## amorphous In-Zn-O with In:Zn = 1:1, 10 O atoms (those within 4 Å of the defect) at an O vacancy (charge 0; the missing O was bonded to 1 In and 2 Zn; nearest metals In at 1.2 Å, Zn at 1.8 Å, Zn at 1.8 Å, In at 3.4 Å and Zn at 3.5 Å)
r²SCAN results
remark: not checked against measurements; a learned potential made the glass
mean O 1s binding energy shift in the initial-state approximation, relative to the same atoms without the defect: 0.01 eV

## amorphous-phase InGaZnO4, 15 O atoms (those within 4 Å of the defect) at an O vacancy holding one H (charge -1; as H on metal; the missing O was bonded to 3 In; nearest metals In at 1.7 Å, In at 1.8 Å, In at 2.2 Å, Zn at 3.1 Å and In at 3.2 Å)
r²SCAN results
remark: not checked against measurements; a learned potential made the glass; it may ionize in a larger cell; metals trap two of the electrons, and in HSE06 such forms are almost never as stable as charge +1; without the cell's charged background, about 0.2 eV higher per unit of positive charge
mean O 1s binding energy shift in the initial-state approximation, relative to the same atoms without the defect: -0.15 eV

## amorphous In-Ga-O with In:Ga = 1:2, 13 non-hydroxyl O atoms (those within 4 Å of the defect) at interstitial H (charge +1; as a hydroxyl; nearest metals Ga at 2.5 Å, Ga at 2.7 Å, Ga at 2.7 Å, In at 2.7 Å and Ga at 3.3 Å)
r²SCAN results
remark: not checked against measurements; a learned potential made the glass; without the cell's charged background, about 0.2 eV higher per unit of positive charge
mean O 1s binding energy shift in the initial-state approximation, relative to the same atoms without the defect: 0.11 eV

## amorphous In-Zn oxide (In:Zn = 1:2), 10 O atoms (those within 4 Å of the defect) at an O vacancy holding one H (charge -1; as H on metal; the missing O was bonded to 4 Zn; nearest metals Zn at 1.7 Å, Zn at 1.8 Å, Zn at 2.3 Å, Zn at 3.2 Å and Zn at 3.4 Å)
r²SCAN results
remark: not checked against measurements; a learned potential made the glass; it may ionize in a larger cell; metals trap two of the electrons, and in HSE06 such forms are almost never as stable as charge +1; includes a lasting rearrangement of the glass; without the cell's charged background, about 0.2 eV higher per unit of positive charge
mean O 1s binding energy shift in the initial-state approximation, relative to the same atoms without the defect: 0.12 eV

## orthorhombic HfO2(100) on amorphous Al2O3, model's 2 O atoms bonded to two Al in the amorphous Al2O3 in a stack
PBEsol on HSE06 geometries results
remark: atoms' shifts narrowly missed their lab check; one small model of the interface
average initial-state O 1s core-level shift relative to the mean binding energy inside the amorphous Al2O3: -0.98 eV
minimum initial-state O 1s core-level shift relative to the mean line inside the amorphous Al2O3: -1.06 eV
highest initial-state O 1s CLS from the average line in the interior of the amorphous Al2O3: -0.90 eV

## amorphous In-Zn-O with In:Zn = 2:1, 10 O atoms (those within 4 Å of the defect) at an O vacancy (charge +2; the missing O was bonded to 3 In; nearest metals In at 2.3 Å, In at 2.3 Å, In at 2.4 Å, Zn at 3.1 Å and In at 3.6 Å)
r²SCAN results
remark: not checked against measurements; a learned potential made the glass; without the cell's charged background, about 0.2 eV higher per unit of positive charge
mean O 1s binding energy shift in the initial-state approximation, relative to the same atoms without the defect: 0.31 eV

## amorphous 1:1:2 indium-gallium-zinc oxide, 10 non-hydroxyl O atoms (those within 4 Å of the defect) at interstitial H (charge -1; as a hydroxyl; nearest metals Zn at 2.2 Å, In at 2.4 Å, Zn at 2.4 Å, Zn at 2.7 Å and Zn at 3.0 Å)
r²SCAN results
remark: not checked against measurements; a learned potential made the glass; it may ionize in a larger cell; metals trap two of the electrons, and in HSE06 such forms are almost never as stable as charge +1; without the cell's charged background, about 0.2 eV higher per unit of positive charge
mean O 1s binding energy shift in the initial-state approximation, relative to the same atoms without the defect: -0.09 eV

## amorphous In-Ga-O with In:Ga = 2:1, 11 non-hydroxyl O atoms (those within 4 Å of the defect) at interstitial H (charge -1; as a hydroxyl; nearest metals Ga at 2.3 Å, Ga at 2.4 Å, In at 2.6 Å, In at 2.8 Å and Ga at 3.0 Å)
r²SCAN results
remark: not checked against measurements; a learned potential made the glass; it may ionize in a larger cell; metals trap two of the electrons, and in HSE06 such forms are almost never as stable as charge +1; includes a lasting rearrangement of the glass; without the cell's charged background, about 0.2 eV higher per unit of positive charge
mean O 1s binding energy shift in the initial-state approximation, relative to the same atoms without the defect: -0.02 eV

## amorphous 2:3:1 indium-gallium-zinc oxide, 11 non-hydroxyl O atoms (those within 4 Å of the defect) at interstitial H (charge +1; as a hydroxyl; nearest metals Ga at 2.4 Å, Ga at 2.7 Å, Ga at 2.7 Å, Ga at 3.4 Å and In at 3.5 Å)
r²SCAN results
remark: not checked against measurements; a learned potential made the glass; without the cell's charged background, about 0.2 eV higher per unit of positive charge
mean O 1s binding energy shift in the initial-state approximation, relative to the same atoms without the defect: 0.13 eV

## amorphous 5:1:6 indium-gallium-zinc oxide, 11 O atoms (those within 4 Å of the defect) at an O vacancy (charge +2; the missing O was bonded to 1 In and 3 Zn; nearest metals Zn at 2.2 Å, In at 2.3 Å, Zn at 2.3 Å, Zn at 2.9 Å and Zn at 3.7 Å)
r²SCAN results
remark: not checked against measurements; a learned potential made the glass; includes a lasting rearrangement of the glass; without the cell's charged background, about 0.2 eV higher per unit of positive charge
mean O 1s binding energy shift in the initial-state approximation, relative to the same atoms without the defect: 0.38 eV

## amorphous In-Ga oxide (In:Ga = 1:1), 13 non-hydroxyl O atoms (those within 4 Å of the defect) at interstitial H (charge +1; as a hydroxyl; nearest metals Ga at 2.5 Å, In at 2.6 Å, In at 2.9 Å, Ga at 3.1 Å and Ga at 3.2 Å)
r²SCAN results
remark: not checked against measurements; a learned potential made the glass; without the cell's charged background, about 0.2 eV higher per unit of positive charge
mean O 1s binding energy shift in the initial-state approximation, relative to the same atoms without the defect: 0.10 eV

## amorphous In-Ga-O with In:Ga = 1:5, 13 O atoms (those within 4 Å of the defect) at an O vacancy (charge +2; the missing O was bonded to 3 Ga; nearest metals Ga at 1.7 Å, Ga at 2.1 Å, Ga at 2.2 Å, Ga at 2.5 Å and Ga at 3.3 Å)
r²SCAN results
remark: not checked against measurements; a learned potential made the glass; without the cell's charged background, about 0.2 eV higher per unit of positive charge
mean O 1s binding energy shift in the initial-state approximation, relative to the same atoms without the defect: 0.08 eV